First-principles data

compound; case; theory; remark; result
AlMe2Cl adsorbed on amorphous SiO2 with 2.1 OSiMe3 and 2.1 OH per nm²; adsorbed as the whole molecule, 0.69 per square nanometre; r2SCAN+rVV10; "distant slab atoms move, so it may depend on the cell's size; one small patch, and a learned potential made the glass; the surface is metastable, as it has a lower form"; "net Bader charge on the adsorbate 0.02 e; vacuum level shift on adsorption 0.36 eV"
amorphous InGaZnO4 (cooled at 270 K/ps); "O atom (bonded to 4 Zn; 2.75 Å from the defect) at an O vacancy holding one H (charge +1; as H on metal; the missing O was bonded to 1 In, 1 Ga and 2 Zn; nearest metals Ga at 1.9 Å, Zn at 2.0 Å, In at 2.1 Å, Zn at 2.6 Å and Ga at 3.5 Å)"; HSE06 on r2SCAN geometries; "such values missed their lab check; a learned potential made the glass"; quadrupole coupling C_Q of ¹⁷O -2.73 MHz